Computed values

According to r2SCAN+rVV10, a free-standing (112) film of 8 cation layers cut from tetragonal (P42/nmc) Hf0.5Zr0.5O2 (indexed on a 3.6 × 3.6 × 5.2 Å cell, Hf and Zr in alternate planes, with 1 H2O taken up on each face per 37 Å² cell) (remark: not checked against measurements; it may have no barrier to the lower form; sensitive to the arrangement of H; only metastable) has a mean bond length in cation layer 7 (counted from the face with the higher vacuum level) of 2.109 Å and a mean bond length in cation layer 8 (counted from the face with the higher vacuum level) of 2.082 Å.
At the r2SCAN+rVV10 level, a vacuum-separated HfO<sub>2</sub> (101) slab containing 8 cation planes and constructed from the non-centrosymmetric orthorhombic structure (space group Pca2_1) (polar axis [001], coverage of 1 H<sub>2</sub>O per 36 Å² on each face, with 1 H⁺ per 36 Å² shifted from the positive face to the negative face) (remark: not checked against measurements) shows a mean bond length in cation layer 7 (counted from the polarization's positive face) of 2.135 Å and a mean bond length in cation layer 8 (counted from the polarization's positive face) of 2.088 Å.